First-principles data

amorphous InGaZnO4 (cooled at 270 K/ps), In atom (bonded to 5 O; 2.67 Å from the defect) at an O vacancy holding one H (charge +1; as H on metal; the missing O was bonded to 2 In and 1 Ga; nearest metals Ga at 1.5 Å, In at 2.2 Å, In at 2.7 Å, Ga at 3.5 Å and Ga at 3.6 Å) by LAK on r2SCAN geometries (remark: such values missed their lab check, which had only other elements; a learned potential made the glass) -> ¹¹⁵In C_Q 170 MHz